Computed values

compound & symmetry & case & functional & remark & result \\
\hline
vacant O site near the junction of GeO$_{2}$ with the (001) surface of Ge & - & 1.9 Å into the amorphous GeO2 from interface 1, total charge 0, reaction: Ge-Ge + H2O → Ge-OH + H-Ge & HISS & one path at one site in one model; may include a change elsewhere in the stack; more than one step, with one saddle converged; not checked against measurements & forward barrier height 1.95 eV \\
Y_Ir in a-Ir$_{45}$Ta$_{55}$ & - & site average & DFT-r2SCAN & a learned potential made the glass & Bader charge on the Y atom 1.43 e; V$_{Bader}$(Y) 13.0 Å³; local magnetic moment of Y 0 Bohr magnetons; nearest-neighbour distance from Y 2.67 angstrom \\
Al & #225 & interstitial S atom ($\mathrm{S_{i}}$), lowest-energy site, S coordinated by 4 Al & DFT-r2SCAN & rough, from a coarse k-mesh & trace of the relaxation volume tensor 28.8 Å³ \\
solid Fe(C11H5F6N3)(hfac)2 (C11H5F6N3 has SMILES FC(F)(F)c1cc(C(F)(F)F)nc(-c2ccccn2)n1) & - & molecular solid, space group: P21/c, formula units per primitive cell: 4 & r²SCAN+rVV10//rev-vdW-DF2 & the same calculation in rev-vdW-DF2 missed its lab check on differences between like compounds & E$_{sub}$ (no ZPE or thermal corrections) 192.3 kJ mol⁻¹; subl. enthalpy (298 K, ΔE$_{static}$ − 2RT approximation) 187.3 kJ mol⁻¹ \\
reactant complex of the gas-phase protolysis ScCp3 + CH3OH → Sc(CH3O)Cp2 + CpH & - & singlet state & PBE0-D3(BJ)//ωB97X-D3(BJ) & not checked against measurements & relative enthalpy at 298 K (vs. separated reactants) -60.0 kJ mol⁻¹ \\
amorphous In-Ga oxide (In:Ga = 1:5) & - & O atom (bonded to 1 In and 2 Ga; 3.69 Å from the defect) at an O vacancy (charge +2; the missing O was bonded to 4 Ga; nearest metals Ga at 2.1 Å, Ga at 2.3 Å, Ga at 2.4 Å, Ga at 2.7 Å and Ga at 3.1 Å) & DFT-r2SCAN & such values missed their lab check; a learned potential made the glass; includes a lasting rearrangement of the glass & ¹⁷O quadrupole coupling C_Q (eQV_zz/h) 5.93 MHz; electric-field-gradient (EFG) asymmetry η 0.22 \\
bilayer of GaSe-type Ga2SeTe (Se-Ga-Ga-Te from the bottom) on ZrSe2 in AbC CbbC stacking & - & stacking written from the bottom layer up, anion sites capitalized, lattice mismatch fully accommodated by strain & rev-vdW-DF2 & not checked against measurements; rough, as the gap is nearly or fully closed & ΔV (top vacuum − bottom vacuum) 507.3 mV \\
Ru$_{2}$Al$_{3}$ & #139 & vacancy-assisted Mg migration, Al-site species + V_Al pair, chemical-potential range cut off by elemental precipitation or spontaneous vacancies, stability against other compounds not imposed & DFT-r2SCAN & this method missed its lab check; an upper bound; diffusion in real samples may be far faster & activation energy of diffusion with equilibrium vacancies, Ru-rich 3.00 eV; activation energy of diffusion with equilibrium vacancies, Al-rich 4.28 eV \\
amorphous gallium zinc oxide with an atomic Ga:Zn ratio of 1:5 & - & Zn atom (neighbours O at 1.86, 1.95, 1.96 and 2.10 Å; nearest metal Zn at 2.62 Å; 2.49 Å from the defect) at interstitial H (charge +1; as a hydroxyl; nearest metals Zn at 2.4 Å, Zn at 2.5 Å, Zn at 2.6 Å, Zn at 2.8 Å and Zn at 2.8 Å) & r²SCAN ΔSCF & not checked against measurements; a learned potential made the glass; without the cell's charged background, about 0.2 eV higher per unit of positive charge & Zn 2p binding energy relative to the average for zinc in the defect-free film -0.33 eV \\
NiSi2 & Fm-3m & Na migration by the interstitial mechanism & PBEsol on r²SCAN geometries & not checked against measurements & migration energy for three-dimensional diffusion 2.14 eV; formation energy of the highest transition state for Na migration, referenced to bulk Na 5.38 eV \\
rutile TiO$_{2}$ & - & Re incorporated on the Ti sublattice ($\mathrm{Re_{Ti}}$), charge 0, spin 3/2, about D2h symmetry, nucleus: O with 2 Ti at 1.95 Å and 1 Re at 2.00 Å, 2.0 Å from the atom with the most spin, mean of 4 alike & DFT-HSE06 & - & smallest-magnitude principal value of the ¹⁷O hyperfine tensor -1.62 MHz; ¹⁷O principal hyperfine coupling constant (middle by magnitude) -2.30 MHz; ¹⁷O HFC principal value A$_{ii}$ (greatest in magnitude) 5.10 MHz; core spin-polarisation contribution to A$_{iso}$(¹⁷O) 2.29 MHz \\
HCOOH(ad) on a Ru(10$\bar{1}$5) slab preloaded with 1.8 C5H4Et groups per nm² & - & supercell area of 1.69 nm² & RPBE//rev-vdW-DF2 & the same calculation in rev-vdW-DF2 missed its lab check on clean surfaces; an adsorbed state may be short-lived; the clean surface's cell may differ in width & change in adsorption energy relative to the clean surface (positive = weaker binding) 0.17 eV \\
the reaction Cu(cyclo[CH2CH2CHCHCH2CHCHCH])* → Cu* + cyclo[CH2CH2CHCHCH2CHCHCH]* on Al/Cu-terminated θ-CuAl2(101) & - & - & optB88-vdW//rev-vdW-DF2 & this method puts whole depositions too far uphill & ΔE$_{rxn}$ (species adsorbed separately) 0.01 eV \\
the reaction AlI3* → AlI2* + I* on Al/Sc-terminated Al3Sc(111) precovered with 4.3 N(CH3)2 per nm² & - & 1.16 nm² cell & harmonic transition-state theory on rev-vdW-DF2 & this method missed its lab check on clean surfaces' barriers; an adsorbed state may be short-lived; the layer rearranges into a higher form than its reference, and a lower one may exist; may be too fast, as any rise to the separated fragments isn't counted & base-10 logarithm of the forward reaction rate constant in s⁻¹ at 200 °C 5.4; base-10 logarithm of the forward reaction rate constant in s⁻¹ at 300 °C 6.7; base-10 logarithm of the forward reaction rate constant in s⁻¹ at 400 °C 7.6 \\
SiH(CH$_{3}$)$_{2}$-H(aq) & - & prior to attack on the bond marked by the dash & ωB97M-V/SMD//B3LYP-D4 & - & Si-H WBO (bond to leaving group) 0.93; IAO partial charge of the central Si 1.04 e; IAO atomic charge on the departing H atom -0.18 e; HOMO energy -10.871 eV; LUMO energy level (E$_{LUMO}$, potentially a diffuse state) 1.347 eV \\
C on Si's site with added F near the interface of SiO2 on the polar faces of 4H-SiC & - & 3.2 Å into the 4H-SiC from interface 1, the Si face, (0001), of 4H-SiC against SiO2 & HISS & one site in one model; a metastable level in HSE06; includes a wider rearrangement of the stack; its depth differs with its charge; the same calculation in HSE06 missed its lab check & +2/+1 trap level above the valence band edge of 4H-SiC 0.55 eV \\
W(110) (clean) & - & band of the W-C stretch of CH bonded to two C and W (mixed with the skeletal bend at CH bonded to two C and W; skeletal bend at C bonded to two C, N and two W; the higher in wavenumber of 2 such; one mode per cell) at the reacting site after the step aniline → NHPh* + H* (aniline dissociates at a bond to H), 1.1 nm² surface cell & DFT-PBEsol & the product may have lower forms & average bond length for the stretching mode 2.163 angstrom \\
α-cristobalite SiO$_{2}$(101) with 4.9 single Si-OH groups per nm² & - & reaction O-WCl4* + H2O + H2O → O-WCl3(OH)* + HCl + H2O (co-reactant's ligand exchange; following O-H* + WCl5 → O-WCl4* + HCl; the grafted W is bonded to one O and one OH of the surface), 1.63 nm² supercell & r²SCAN+rVV10 & not checked against measurements & pre-reaction co-adsorption energy of both molecules, negative for binding -2.13 eV; E(separated products) − E(separated reactants) 0.14 eV; reaction energy ΔE, separated reactants → separated products, at the most favorable site found -0.11 eV; energy of the adsorbed products relative to the separated reactants, before desorption -0.82 eV; overall ΔE for desorbing the two volatile by-products 0.96 eV \\
hydroxylated monoclinic ZrO2(001), with 7.5 bridging OH per nm² & - & C atom (in C2H3O2; bonded to 2 O and C) of reacted acetic acid (split into C2H3O2 (on Zr) and H (on O)), coverage 0.93 per nm² & HSE06 ΔSCF on r²SCAN+rVV10 geometries & not checked against measurements; other products may be lower; less sure, as electrons probably drifted into a level that the hole pulls down & C 1s binding energy minus that of C bonded to 2 O and C in gaseous AcOH -1.73 eV \\
the transition state of the gas-phase protolysis SiCl4 + CH3SH → SiCl3SCH3 + HCl & - & singlet path & ωB97X-D3(BJ) & - & interatomic distance R(H-Cl) of the incipient bond 1.71 angstrom; MBO(H···Cl) for the bond being formed 0.32 \\
amorphous indium gallium oxide with an atomic In:Ga ratio of 1:2 & - & O atom (bonded to 1 In and 3 Ga; 3.80 Å from the defect) at an O vacancy holding two H (charge 0; as two H on metals; the missing O was bonded to 2 Ga; nearest metals Ga at 1.7 Å, Ga at 1.9 Å, Ga at 2.6 Å, In at 3.4 Å and In at 3.5 Å) & LAK on r²SCAN geometries & such values missed their lab check; a learned potential made the glass; includes a lasting rearrangement of the glass & ¹⁷O quadrupole coupling C_Q (eQV_zz/h) -1.76 MHz \\
MgO & Fm-3m & N on O's site, net spin 1 μB at charge +4 and 0 μB at charge +3 & HISS & it has rearranged away from the named sites; an unsure charge correction; such values missed their lab check & spectral width of the emission at T = 0 K (e⁻ capture, initial q = +4) 0.86 eV \\
(V_O + S) near the interface of amorphous SiO$_{2}$ with overlying orthorhombic Hf$_{0.5}$Zr$_{0.5}$O$_{2}$(100) & - & d = 0.3 Å from interface 1, in the o-Hf$_{0.5}$Zr$_{0.5}$O$_{2}$ region & DFT-HSE06 & one site in one model; this method missed its lab check & isotropic part of the 33S hyperfine tensor at the atom with the largest spin, charge state +1 32.8 MHz \\
unsupported (0001) slab of corundum-type α-Al$_{2}$O$_{3}$ (space group R$\bar{3}$c) containing 7 cation layers & - & Miller indices for a 4.8 × 4.8 × 13.0 Å cell, 2×2 supercell, unpassivated, 1 In_Al per 78 Å² cell, dopants in the central layers & PBEsol on r²SCAN+rVV10 geometries & not checked against measurements & solution energy (taking up bixbyite In2O3 and giving off corundum) 1.438 eV per In; doping-induced change in vacuum-level offset (absolute value) 0.19 eV \\
protolytic elimination of CH$_{4}$ from In(CH$_{3}$)$_{2}$(OH) + H$_{2}$O to form In(CH$_{3}$)(OH)$_{2}$ in the gas phase & - & - & transition-state theory with Eckart tunneling on PW6B95-D3(BJ)//ωB97X-D3(BJ) & the same calculation in ωB97M-V missed its lab check on rates & log₁₀ of the second-order rate constant (cm³ molecule⁻¹ s⁻¹) in the infinite-pressure limit at 100 °C -22.0; log₁₀ of the second-order rate constant (cm³ molecule⁻¹ s⁻¹) in the infinite-pressure limit at 200 °C -20.3; log₁₀ of the second-order rate constant (cm³ molecule⁻¹ s⁻¹) in the infinite-pressure limit at 300 °C -19.2; log₁₀ of the second-order rate constant (cm³ molecule⁻¹ s⁻¹) in the infinite-pressure limit at 400 °C -18.3 \\
clean TiN(100) slab & - & surface Ti atom (bonded to 5 N, and to S of the adsorbate; 0.1 Å below the adsorbate-free surface's top heavy atom) beside intact adsorbed SO2, adsorption density 0.86 nm⁻² & r²SCAN ΔSCF on r²SCAN+rVV10 geometries & its lab check passed, but had no case like this & Ti 2p3/2 CLS relative to the substrate component 0.06 eV; initial-state Ti 2p3/2 chemical shift referenced to the substrate signal 0.05 eV; ΔBE_final(Ti 2p3/2) vs. substrate peak 0.01 eV \\
H-passivated Si(110) surface with one H per top-layer Si & - & ordered monolayer of the alkyne C20H38 (Si-H* + R-C≡CH → Si-CH=CHR*, R = octadecyl) & rev-vdW-DF2 & this kind of calculation missed its lab check & surface coverage giving the lowest energy per molecule, out of 3.19 and 4.79 3.19 molecules/nm² \\
AlN (hexagonal, P63mc) with 2.78% Si occupancy on the Al site (1.3×10²¹ cm⁻³) & - & neutral-dopant supercell, cell held at the pristine r2SCAN lattice, mirror-only site symmetry, spin-orbit coupling omitted & LAK on r²SCAN geometries & not checked against measurements; another form is close in energy, and other methods may prefer it & theoretical mean in-gap impurity-band position ⟨E$_{IB}$⟩ − E$_{VBM}$ (majority spin) 4.35 eV; theoretical low-energy edge of the spin-majority impurity band (IB) in the forbidden gap, measured from the VB top 4.19 eV; theoretical top of the majority-spin in-gap impurity band relative to the VBM 4.43 eV; degree of filling of the spin-majority impurity band in the forbidden gap 100 %; proportion of the impurity-induced majority-spin gap states residing on silicon 20 %; projection of the spin-up (majority) in-gap impurity band onto the atoms adjacent to Si 31 % \\
(0001) surface of β-Si$_{3}$N$_{4}$ terminated by OH (6.0 nm⁻²) and NH (6.0 nm⁻²) & - & etch step (*N)2(*NH)SiF + HF(g) → (*N)(*NH)SiF2 + *NH (HF breaking the Si-N back bond (to *N), with a neighbouring group of the surface as the proton's relay), cell area 1.50 nm² & transition-state theory on rev-vdW-DF2//r²SCAN+rVV10 & r2SCAN+rVV10 missed its lab check on barriers; a higher saddle may lie on the way; a lower path may exist; the surface is metastable, as it has a lower form & base-10 logarithm of the reaction rate in s⁻¹ per unoccupied site, starting from the gaseous reactant at 1 Torr and 25 °C -26.4; base-10 logarithm of the reaction rate in s⁻¹ per unoccupied site, starting from the gaseous reactant at 1 Torr and 250 °C -13.9; base-10 logarithm of the reaction rate in s⁻¹ per unoccupied site, starting from the gaseous reactant at 1 Torr and 600 °C -7.2; log base 10 of the per-second reaction rate constant of the adsorbed species at 25 °C -25.5; log base 10 of the per-second reaction rate constant of the adsorbed species at 250 °C -9.1; log base 10 of the per-second reaction rate constant of the adsorbed species at 600 °C -0.4 \\
wurtzite ZnO & #186 & Re incorporated on the Zn sublattice ($\mathrm{Re_{Zn}}$), overall spin moment 1 μB when the defect charge is +4, 2 μB when it is +3 & r²SCAN + one-dimensional multiphonon theory with HSE06 coupling & an unsure charge correction; one charge would lose its carrier to a band; from an extrapolated curve; other routes probably dominate; such values missed their lab check badly, and real capture can be far faster & σ$_{n}$ (direct multiphonon, 300 K, q = +4) 2.1e-18 cm² \\
C on O's site with added H near the interface of amorphous HfO2 on amorphous InGa3Zn2O8 & - & 0.1 Å into the amorphous HfO2 from interface 1 & DFT-HSE06 & one site in one model; its depth differs with its charge; this method missed its lab check & C$\bar{1}$3 isotropic hyperfine constant (A$_{iso}$) on the maximum-spin atom, charge state +4 98.2 MHz \\
GaAlAs$_{2}$ (P-4m2) with a substitutional Si concentration of 3.4×10²⁰/cm³ (3.12% of Ga lattice sites) & - & ordered alloy, neutral dopants in a periodic supercell, undoped r2SCAN lattice parameters, without SOC & LAK on r²SCAN geometries & not checked against measurements & ΔE$_{VBM}$ (doped minus undoped, host cores aligned) -0.023 eV; spectral weight P$_{Km}$(k) of the valence band edge state 99 %; Si share of the VB edge 0.1 %; change in CBM energy due to doping, with the host atom cores as reference -0.075 eV; conduction-band-edge spectral weight after doping 94 %; Si character of the CBM 4.5 % \\